First-principles data

According to DFT-r2SCAN, lead cadmium sulfide (Pb<sub>2</sub>CdS<sub>3</sub>) in #71 (+1.5% biaxial strain parallel to (001)) has a unit-cell parameter a of 4.116 Å, a lattice parameter b of 5.985 Å, a c of 12.17 Å, a crystal density of 6.902 g cm⁻³, a mean nearest-neighbour distance of 2.811 Å and a min. Cd–1NN distance of 2.737 Å. At the DFT (LDA) level, HP3-silicon disulfide shows a VRH shear modulus G of 20.06 GPa, an E<sub>Hill</sub> of 49.46 GPa, a C11 of 60.11 GPa, a C12 of -2.18 GPa and a C13 of 32.72 GPa. At the DFT-PBEsol level, ordered Al<sub>0.8</sub>Ga<sub>0.2</sub>N in #166 (remark: doubtful) shows a hole effective mass (harmonic mean over directions) of 0.939 m_e. According to DFT-HSE06, indium nitride in #216 (+2.4% biaxial strain parallel to (001)) has a computed energy gap of 0.30 eV. Experimentally, unstrained InN (zincblende, F-43m) has a band gap of 0.61 eV (direct). At the DFT-HSE06 level, the Rh-Zn compound RhZn in #221 (remark: without LO-TO splitting) shows a highest-frequency Γ mode without LO–TO splitting of 226 cm^-1. At the HSE06+BSE level, cubic magnesium peroxide shows an E<sub>B</sub> of the lowest-lying direct exciton of 3.962 eV and an energy of the lowest optically active exciton of 5.338 eV. According to DFT (LDA), Ca<sub>4</sub>NPTe in #63 has an enthalpy of formation of -1.37 eV per atom. According to DFT-PBEsol, the Rh-Cd-Pb compound Rh<sub>2</sub>CdPb<sub>3</sub> in #69 has a minimum optical phonon frequency ω<sub>min</sub> at the Γ point (imaginary modes negative) of -50.60 cm^-1. At the MACE-MPA-0+D3(BJ) (machine-learned potential) level, Ba2Ag2Bi2SeS5 in Pm shows a transverse elastic wave velocity in the polycrystal of 1.840 km s⁻¹ and a Debye temperature from elastic constants of 206.2 K. At the WC level, the Ti-Pt compound Ti<sub>2</sub>Pt<sub>3</sub> in #12 shows a N(E) within ~0.2 eV of E<sub>F</sub> of 0.847 states/eV per atom. At the DFT-r2SCAN level, strontium calcium tin sulfide (Sr<sub>3</sub>Ca<sub>3</sub>SnS<sub>8</sub>) in #166 (uniaxial [11-20] strain of +3%, laterally clamped) (remark: without LO-TO splitting) shows a highest-frequency Γ mode without LO–TO splitting of 267 cm^-1. According to DFT (LDA), magnesium cadmium zinc oxide (Mg<sub>2</sub>CdZn<sub>3</sub>O<sub>6</sub>) in #156 (+1.6% biaxial strain parallel to (10-10)) has an average volume per atom of 9.9 Å³ per atom.